Li₂CdPb (Fm3̄m) was studied in r2SCAN, where its unscreened free-carrier plasma energy ħω_p equals 6.92 eV, its position of the lowest plasmon resonance equals 10.71 eV, its plasmonic quality factor −ε1/ε2 at 633 nm equals 1.0, its solar absorptance at zero transmittance equals 25 %, its daylight transmission at 10 nm thickness equals 16 % and its mean imaginary part of the interband dielectric function from 800 to 2500 nm equals 14.
Within r2SCAN, DyFe₄Al₈ (I4/mmm) is found to have an unscreened free-carrier plasma energy ħω_p of 3.95 eV, a smallest principal Drude plasma energy ħω_p of 3.03 eV, a position of the lowest plasmon resonance of 17.40 eV, a solar absorptance at zero transmittance of 44 %, a daylight transmission at 10 nm thickness of 29 % and a width of the hyperbolic region of 0.00 eV.
AgTa₂S₄ (P3̄m1) was studied in r²SCAN+rVV10, where its unscreened free-carrier plasma energy ħω_p equals 2.71 eV, its smallest principal Drude plasma energy ħω_p equals 0.50 eV, its position of the lowest plasmon resonance equals 0.96 eV, its spectral width of the transmission window above the plasmon equals 0.14 eV, its solar absorptance at zero transmittance equals 68 % and its daylight transmission at 10 nm thickness equals 55 %.
SrNiSn₃ (I4mm) was studied in r2SCAN, where its unscreened free-carrier plasma energy ħω_p equals 4.27 eV, its smallest principal Drude plasma energy ħω_p equals 3.79 eV, its position of the lowest plasmon resonance equals 13.00 eV, its plasmonic quality factor −ε1/ε2 at 633 nm equals 0.09, its solar absorptance at zero transmittance equals 39 % and its daylight transmission at 10 nm thickness equals 19 %.